Computed values

Sr-Hg compound SrHg in Pm-3m, cubic by PBE -> formation energy from the elements -0.55 eV/atom
CGe₃ (11-20) in R3m, rhombohedral, thickness t = 5.5 Å by r2SCAN (remark: doubtful: it includes the strain energy of another functional's geometry) -> surface formation energy 0.87 J/m²